Calculated properties

Pt3Ag5 [C2/m] / r2SCAN meta-GGA / colour CIELAB (L*) 85 / colour CIELAB (a*) -1 / colour CIELAB (b*) 4 / colour CIELAB (C*) 4
CuC5O2N2H3Br [Pmc21] / r2SCAN+rVV10 / colour CIELAB (L*) 40 / colour CIELAB (a*) 0.00 / colour CIELAB (b*) 3 / colour CIELAB (C*) 3
Ni3Zn2Al8 [Cmmm] / r2SCAN meta-GGA / colour CIELAB (L*) 78 / colour CIELAB (a*) -3 / colour CIELAB (b*) -2 / colour CIELAB (C*) 3
NaAg4Br6 [Amm2] / r2SCAN+rVV10 / colour CIELAB (L*) 34 / colour CIELAB (a*) -3 / colour CIELAB (b*) -10 / colour CIELAB (C*) 11
In5Ga2 [P-1] / r2SCAN meta-GGA / colour CIELAB (L*) 94 / colour CIELAB (a*) 0.00 / colour CIELAB (b*) 1 / colour CIELAB (C*) 1
ScNi2In2 [P-3m1] / r2SCAN meta-GGA / colour CIELAB (L*) 74 / colour CIELAB (a*) 5 / colour CIELAB (b*) -1 / colour CIELAB (C*) 5
La3MgAg4 [P4/mmm] / r2SCAN meta-GGA / colour CIELAB (L*) 82 / colour CIELAB (a*) 0.00 / colour CIELAB (b*) 7 / colour CIELAB (C*) 7
RhAuBi4 [C2/c] / r2SCAN+rVV10 / colour CIELAB (L*) 80 / colour CIELAB (a*) 1 / colour CIELAB (b*) 1 / colour CIELAB (C*) 1
TaVMo2 [Pmma] / r2SCAN meta-GGA / colour CIELAB (L*) 80 / colour CIELAB (a*) -1 / colour CIELAB (b*) 2 / colour CIELAB (C*) 2
MgHf4InC2 [P-6m2] / r2SCAN meta-GGA / colour CIELAB (L*) 72 / colour CIELAB (a*) 1 / colour CIELAB (b*) 1 / colour CIELAB (C*) 1
Mg5Al [P1] / r2SCAN meta-GGA / colour CIELAB (L*) 96 / colour CIELAB (a*) 0.00 / colour CIELAB (b*) 0.00 / colour CIELAB (C*) 0.00
Ba2Zn2Bi3 [Cmcm] / r2SCAN+rVV10 / colour CIELAB (L*) 76 / colour CIELAB (a*) 1 / colour CIELAB (b*) 1 / colour CIELAB (C*) 1
PrNiP [P63/mmc] / r2SCAN meta-GGA / colour CIELAB (L*) 65 / colour CIELAB (a*) 2 / colour CIELAB (b*) 6 / colour CIELAB (C*) 7
Sr2Ag3Ga5 [P-4m2] / r2SCAN meta-GGA / colour CIELAB (L*) 82 / colour CIELAB (a*) 1 / colour CIELAB (b*) 3 / colour CIELAB (C*) 3
Ca3YRh8 [R3m] / r2SCAN meta-GGA / colour CIELAB (L*) 86 / colour CIELAB (a*) 1 / colour CIELAB (b*) 9 / colour CIELAB (C*) 9
FrZnSbTe3 [Cmcm] / r2SCAN+rVV10 / colour CIELAB (L*) 72 / colour CIELAB (a*) -4 / colour CIELAB (b*) 5 / colour CIELAB (C*) 7
SrMg8Rh4 [I4/mmm] / r2SCAN meta-GGA / colour CIELAB (L*) 79 / colour CIELAB (a*) -1 / colour CIELAB (b*) 7 / colour CIELAB (C*) 7
MgAu3In [Cm] / r2SCAN meta-GGA / colour CIELAB (L*) 90 / colour CIELAB (a*) -1 / colour CIELAB (b*) 2 / colour CIELAB (C*) 3
Y2PtGe6 [Amm2] / r2SCAN meta-GGA / colour CIELAB (L*) 80 / colour CIELAB (a*) 1 / colour CIELAB (b*) 3 / colour CIELAB (C*) 3
Mg6CuSi [Amm2] / r2SCAN meta-GGA / colour CIELAB (L*) 87 / colour CIELAB (a*) 3 / colour CIELAB (b*) -5 / colour CIELAB (C*) 6
Sr2Au3Sb [Fmmm] / r2SCAN meta-GGA / colour CIELAB (L*) 75 / colour CIELAB (a*) 3 / colour CIELAB (b*) 5 / colour CIELAB (C*) 6
NiCuGa6 [Cmmm] / r2SCAN meta-GGA / colour CIELAB (L*) 87 / colour CIELAB (a*) -2 / colour CIELAB (b*) -1 / colour CIELAB (C*) 2
BaLa3Mg4 [Pmmm] / r2SCAN meta-GGA / colour CIELAB (L*) 80 / colour CIELAB (a*) -2 / colour CIELAB (b*) 4 / colour CIELAB (C*) 5
La2MgRh3Ga4 [P-4m2] / r2SCAN meta-GGA / colour CIELAB (L*) 80 / colour CIELAB (a*) -2 / colour CIELAB (b*) 1 / colour CIELAB (C*) 2